Q: What does RPBE+SOC give for TaGe [F-43m]?
A: The density of states within about 0.2 eV of the Fermi level is 0.824 states/eV per atom and the mean Fermi velocity is 3.642 10⁵ m/s.